Compound & Symmetry & System & Method & Density of states within about 0.4 eV of the Fermi level [states/eV per atom] \\
\hline
ZrPt₂Se₄Te₂ & P3m1, trigonal & Ta_Zr, 1 in every 4 substituted & rVV10 & 0.365 \\